Calculated properties

binary-encounter-Bethe (BEB) theory on G0W0 levels//ωB97X-D3(BJ) gives gaseous Rh(MeCp)(CO) (name: carbonyl(methylcyclopentadienyl)rhodium) (remark: not checked against measurements; a ground state's spin is unsure) a maximum total electron ionization cross section σ_max of 25.5 Å² and an energy of the electron-impact ionisation cross-section maximum of 74 eV. DD-PBE0 on HSE06 geometries predicts that C on O's site next to Ta on Hf's site in HfO2 [Pca21] (charge 0, spin 1/2, on the O site with 3 Hf at a mean 2.10 Å, about C1 symmetry, nucleus: Hf with 6 O at 2.04 to 2.27 Å and 1 C at 2.24 Å, 2.24 Å from the atom with the most spin) (remark: this charge is never the stable one; the electron may be partly the host's own) has a Voronoi atomic spin population ρ of 0.005 electrons. DFT-r2SCAN predicts that a Ga atom (bonded to 5 O; 3.72 Å from the defect) at an O vacancy (charge +2; the missing O was bonded to 3 In and 1 Ga; nearest metals In at 2.0 Å, In at 2.0 Å, Ga at 2.2 Å, In at 2.6 Å and Ga at 3.7 Å) in amorphous indium gallium oxide with an atomic In:Ga ratio of 3:1 (remark: not checked against measurements; a learned potential made the glass; without the cell's charged background, about 0.2 eV higher per unit of positive charge; with the core hole its sign may differ) has a Ga 1s binding energy shift without final-state effects, relative to the Ga average in the defect-free film of -0.40 eV and an initial-state chemical shift of the Ga 1s XPS binding energy from the same atom's defect-free value of -0.05 eV. rev-vdW-DF2 on r2SCAN+rVV10 geometries predicts that the reaction Ga-O + H2 → Ga-H + H-O of one molecule with one Ga-O bond in a-Ga2O3 (3 typical bonds, averaged) (remark: barely checked against measurements; a learned potential made the glass; probably about 0.2 eV too low, to judge by coupled cluster on molecules; the search is unsure in glasses with a metal; reducing the cations instead may be far more favourable; at some sites the attacked bond doesn't fully break; at some sites a higher saddle may lie on the way) has a saddle-point energy (isolated molecule + pristine glass taken as zero) of 2.22 eV. harmonic transition-state theory on optB88-vdW//rev-vdW-DF2 predicts that the decomposition of adsorbed SiCl4 to adsorbed SiCl3 and adsorbed Cl on silicon-terminated C54 TiSi2(111) with 13.2 preadsorbed fluorine atoms per square nanometer (surface cell area 1.36 nm²) (remark: the same calculation in rev-vdW-DF2 missed its lab check on clean surfaces' barriers; the layer has a lower arrangement that the search missed; the barrier may be too high, as the path starts above the reactants' lowest state; the surface itself rearranges; counts from the reactant's rearranged layer; the top may be too high, as its layer is in a higher form than the reactant's; the search may have missed a lower arrangement of the layer; may include a further rebuilding of the surface; the layer is metastable; may be too fast, as any rise to the separated fragments isn't counted) has a base-10 logarithm of the reaction probability per incident gas molecule at 300 °C, if not blocked by the layer of -24.7. DFT-r2SCAN predicts that (111) cleavage through a layer of substitutional As on Si sites in Si [Fd-3m] (3.9 As atoms/nm² (1 per 2 primitive surface cells), charge-neutral supercell, cleaved between atomic layers 2.36 Å apart) has a cohesive stress at a rigid separation of 0.25 Å of 13.6 GPa, a cohesive stress at a rigid separation of 0.45 Å of 15.5 GPa, a cohesive stress at a rigid separation of 0.65 Å of 14.0 GPa, a cohesive stress at a rigid separation of 0.9 Å of 11.9 GPa, a cohesive stress at a rigid separation of 1.4 Å of 8.21 GPa and a cohesive stress at a rigid separation of 2.2 Å of 1.80 GPa. binary-encounter-Bethe (BEB) theory on G0W0 levels//ωB97X-D3(BJ) predicts that gaseous GeMeBr (name: bromo(methyl)germanium) (remark: not checked against measurements) has an electron-impact total ionization cross section (TICS) at 10 eV of 0.205 Å², an electron-impact total ionization cross section (TICS) at 12 eV of 1.08 Å², an electron-impact total ionization cross section (TICS) at 15 eV of 2.92 Å², an electron-impact total ionization cross section (TICS) at 20 eV of 5.87 Å², an electron-impact total ionization cross section (TICS) at 30 eV of 9.42 Å² and an electron-impact total ionization cross section (TICS) at 50 eV of 11.6 Å². PBEsol on r2SCAN geometries predicts that a primary knock-on boron atom in BN [F-43m] (PKA coordinated by 4 N, 184-atom supercell, 0 K, recoil about 3° off [100] and 53° from the direction to a bonded neighbor, impact parameter 0.2 Å with the B atom 3.6 Å ahead, single trajectory, PKA energy 35.7 eV) (remark: not checked against measurements) has a total formation energy of the relaxed residual defects of 15.42 eV. RPBE predicts that 2-atom Bi cluster on the Rh(111) surface (most favorable adsorption geometry found, cluster unreacted with the surface) (remark: the same calculation in r2SCAN+rVV10 missed its lab check) has a binding energy per atom relative to isolated adatoms (positive = bound) of 0.00 eV, an energy required to detach a single atom from the cluster onto the bare surface as an isolated adatom of 0.00 eV and a binding energy per atom relative to free atoms (positive = bound) of 3.63 eV. DFT-r2SCAN predicts that vacancy-mediated migration of rhodium in HfB2 [P6/mmm] (substituting for Hf, as a complex with a vacant Hf site) (remark: not checked against measurements; may not be converged with the cell's size) has an impurity–vacancy binding energy (positive if attractive) of 0.39 eV. TASK predicts that Al at the Si site near the SiO2-on-Al0.25Ga0.75N polar-face interfaces (2.4 Å into amorphous SiO2 from interface 1 (metal-polar Al0.25Ga0.75N(0001)/SiO2), site bonded to 4 O) (remark: one site in one model; one charge is only metastable; involves a charge at which the stack's own anions bond to each other; the same calculation in HSE06 missed its lab check) has a thermodynamic charge transition level ε(+1/0) referenced to the Al0.25Ga0.75N valence band maximum of -0.93 eV. rev-vdW-DF2 predicts that adsorbed N2H4 on Mo(321) (cyclopentadienyl precoverage 2.4 nm⁻²) (surface cell area 1.67 nm²) (remark: this method missed its lab check on clean surfaces; the layer has a lower arrangement that the search missed; the clean surface's cell may differ in width) has a change in E_ads with respect to the pristine surface (positive = less strongly bound) of 0.38 eV. LAK on r2SCAN geometries predicts that AlN (P63mc) with Se on 2.78% of the N sites (1.3×10²¹ cm⁻³) (periodic array of neutral dopants, at the undoped r2SCAN lattice, site symmetry m, no spin-orbit coupling) (remark: not checked against measurements) has a doping-induced shift of the lowest level of the split valence band edge (majority spin) of -0.554 eV, a spectral wt. (lowest VB-edge sublevel, maj. spin) of 8 %, an energy shift on doping of the second-lowest component of the split valence band maximum in the majority-spin channel of 0.027 eV and a spectral weight of the next-to-lowest majority-spin level formed by the splitting of the top of the valence band of 89 %. DFT-r2SCAN gives vacancy-mediated migration of chromium in MoN [Pnma] (replacing molybdenum, paired with a molybdenum vacancy, with b < c < a) (remark: not checked against measurements; the perfect host can distort, which makes this less sure; activation energies built on it missed their lab check) an energy barrier for migration parallel to [010] of 2.54 eV, an upper bound on the migration barrier within the (100) plane of 2.65 eV, an upper limit on the migration energy for diffusion in all three dimensions of 3.11 eV and a highest saddle-point energy for solute jumps, relative to the most stable solute–vacancy pair of 1.91 eV. optB88-vdW on rev-vdW-DF2 geometries predicts that an ordered monolayer of the alcohol C4H10O (R-OH → RO* + H*, R = butyl, H* on a surface anion) on clean (10-10) facet of AlN (remark: this kind of calculation missed its lab check) has a surface density that minimises the energy per adsorbed molecule (2.59, 3.24 and 4.32 compared) of 3.24 molecules/nm². RPBE on r2SCAN geometries gives the point defect Li_Nb in Nb2N [P-31m] (Δμ_i ≤ 0 and vacancy E_f ≥ 0 as the only bounds on the rich limits, no limits from other compounds) (remark: not checked against measurements) a dissolution energy of Li from bulk Li (Nb-rich) of 1.07 eV and a dissolution energy of Li from bulk Li (N-rich) of -0.15 eV. RPBE gives an isolated Ni adatom on Cu(111) under 3% biaxial tensile strain (remark: the same calculation in r2SCAN+rVV10 missed its lab check on metal adatoms) a ΔE_ads from the free atom (negative = exothermic) of -2.533 eV. RPBE predicts that 4-atom Mg nanocluster on adsorbate-free beta-Mo2N(001) (most favorable adsorption geometry found, cluster unreacted with the surface) (remark: the same calculation in r2SCAN+rVV10 missed its lab check; a larger cell may hold a lower, longer shape) has a binding energy per atom relative to isolated adatoms (positive = bound) of 0.35 eV, an energy required to detach a single atom from the cluster onto the bare surface as an isolated adatom of 0.62 eV, a ΔE per atom relative to bulk metal of -0.17 eV, a binding energy per atom relative to free atoms (positive = bound) of 1.50 eV and a fragmentation energy into adsorbed clusters of 2 and 2 atoms of 0.76 eV. ωB97M-V/SMD//B3LYP-D4 gives the cleavage of the Si–H bond in SiH(SiH3)(OH)-H (Si cluster model) by aqueous OH⁻ (associative attack at 1 molar etchant, with 3 more water molecules included explicitly) (remark: this method missed its lab check) a free energy of the pre-reaction complex with respect to the isolated reactants at 25 °C of -12.6 kJ mol⁻¹, an activation free energy from the separated reactants to the first transition state (Si–O bond formation) at 25 °C of 36.7 kJ mol⁻¹, a Gibbs free energy at 25 °C of adduct intermediate Int1 referenced to the infinitely separated reactants of 12.7 kJ mol⁻¹, a ΔG(isolated reactants → transition state 2) for cleavage of the Si–H bond at 25 °C of 38.9 kJ mol⁻¹, a G_rel of intermediate 2 after bond scission and attachment of a new group to the center (25 °C, reference: separated reactants) of 14.2 kJ mol⁻¹ and a Gibbs free energy of the product complex relative to the separated reactants at 25 °C of -85.0 kJ mol⁻¹. HSE06 ΔSCF on r2SCAN geometries gives amorphous indium zinc oxide with an atomic In:Zn ratio of 1:3 (quenched, defect-free, sample ID 5) (remark: such values missed their lab check; a learned potential made the glass) a change in mean BE(O 1s) − mean BE(In 3d) vs. crystalline In2O3 of -0.01 eV and a change in mean BE(O 1s) − mean BE(Zn 2p) vs. crystalline ZnO of -0.41 eV. r2SCAN-D4//ωB97X-D3(BJ) predicts that the gas-phase dissociative ionization e⁻ + CrO2(OEt)2 → CrO2(OEt)⁺ + OEt + 2 e⁻ (remark: not checked against measurements; a structure keeps a stray imaginary mode) has a thermochemical threshold E_th(0 K) of 12.63 eV. DFT-r2SCAN gives diffusion of the pair of substitutional Cu and a vacancy on Al sites in bulk CsCl-type RhAl (remark: not checked against measurements) an E_mig of 2.49 eV. HSE06 on r2SCAN geometries predicts that tellurium-doped GaP (F-43m) with a dopant concentration of 7.7×10²⁰ atoms/cm³ (3.12% of the phosphorus replaced) (regularly spaced neutral dopants, constrained to the pristine r2SCAN cell, no SO coupling) (remark: not checked against measurements) has a free-electron count per dopant of 1 and a calculated band gap of the pristine host of 2.262 eV. DFT-r2SCAN predicts that interstitial Mo in GaAl3P4 [P-43m] (an ordered alloy) has a net atomic charge of Mo from Bader analysis, defect charge state +3 of 0.80 e, a net atomic charge of Mo from Bader analysis, defect charge state +2 of 0.53 e, a net atomic charge of Mo from Bader analysis, defect charge state +1 of 0.22 e and a net atomic charge of Mo from Bader analysis, defect charge state 0 of -0.05 e.